{"compound": "ZnBeTe2", "space_group": "Pmc21, No. 26", "system": "(010) surface plane, film 7.1 angstroms in thickness", "method": "hybrid DFT (HSE06)", "calculated electronic band gap [eV]": 2.84}
{"compound": "MgGaVS3Se", "space_group": "Cm", "method": "DFT (r2SCAN)", "mean bond length at the V site for 4-fold coordination [angstrom]": 2.337}
{"compound": "InAu2Hf2", "space_group": "P42/mnm, No. 136", "method": "DFT (r2SCAN)", "density of states N(E) averaged over approximately E_F ± 0.4 eV [states/eV per atom]": 0.521, "G_VRH [GPa]": 63.06, "Young's modulus (Voigt–Reuss–Hill average) [GPa]": 165.3, "elastic stiffness constant C11 [GPa]": 207.1, "elastic stiffness constant C12 [GPa]": 105.8, "elastic stiffness constant C13 [GPa]": 112.7}
{"compound": "IrPtGe2", "space_group": "P21/m", "system": "(010) surface, 3.7 Å film", "method": "HISS", "remark": "doubtful: it includes the strain energy of another functional's geometry", "surface formation energy [J/m2]": 1.34}
{"compound": "NbMo3C2N2", "space_group": "P-6m2", "system": "neutral C vacancy, 32-atom cell", "method": "DFT (PBEsol)", "density of states N(E) averaged over approximately E_F ± 0.4 eV [states/eV per atom]": 0.346}
{"compound": "RhFeTa4", "space_group": "P4/mcc, No. 124", "method": "SevenNet-0 (machine-learned potential)", "remark": "without LO-TO splitting", "highest phonon wavenumber at q = 0 (without LO–TO splitting) [cm^-1]": 233}
{"compound": "Al3PdRh2Hf3", "space_group": "P-62m, No. 189", "method": "DFT (PBEsol)", "mean atomic volume [Å3/atom]": 16.7}
{"compound": "Au3Sb2", "space_group": "R-3m", "system": "(11-20) surface, 7.9 Å film", "method": "SevenNet-0 (machine-learned potential)", "surface formation energy [J/m2]": 0.42}
{"compound": "Zr2Te", "space_group": "C2/m, No. 12", "system": "neutral missing Zr atom (VZr) (next to 5 Te and 8 Zr), 36-atom host supercell, Zr-rich regime", "method": "DFT (PBEsol)", "ΔE_f [eV]": 1.93}
{"compound": "Rh3Cr", "space_group": "Pm-3m, No. 221", "system": "Fe-on-Cr substitution (FeCr), 1/8 substitution", "method": "r2SCAN+rVV10", "density of states N(E) averaged over approximately E_F ± 0.4 eV [states/eV per atom]": 0.971, "spin polarization around the Fermi energy [%]": 25.05, "net spin magnetic moment per cell [μB]": 14.68, "maximum site-projected spin moment [μB]": 3.325}
{"compound": "MgCu2-type Fe2Zr", "method": "DFT (PBEsol)", "unit-cell parameter a [angstrom]": 6.918, "experiment": "a = 7.05 Å (C15)"}
{"compound": "Cu5Sb", "space_group": "C2/m, No. 12", "system": "(010) surface plane, film 7.5 angstroms in thickness", "method": "DFT (PBEsol)", "remark": "doubtful", "density of states N(E) averaged over approximately E_F ± 0.2 eV [states/eV per atom]": 0.232}
{"compound": "LaBaTe2", "space_group": "P4/mmm, No. 123", "method": "hybrid DFT (HSE06)", "density of states N(E) averaged over approximately E_F ± 0.4 eV [states/eV per atom]": 0.385}
{"compound": "Ir2CoNi", "system": "(100) film, about 7 Å thick, with Ru for the outermost Co", "method": "hybrid DFT (HSE06)", "density of states N(E) averaged over approximately E_F ± 0.2 eV [states/eV per atom]": 0.460, "spin polarization around the Fermi energy [%]": 6.59, "maximum site-projected spin moment [μB]": 2.213}
{"compound": "Pd2ZrO6", "space_group": "P-31m, No. 162", "system": "(11-20) surface plane, film 5.1 angstroms in thickness", "method": "r2SCAN+D3(BJ)", "IP [eV]": 7.07}
{"compound": "La2YSn", "space_group": "P4/mmm", "method": "rMS-RPBEl", "remark": "doubtful: it includes the strain energy of another functional's geometry", "formation enthalpy [eV per atom]": -0.49}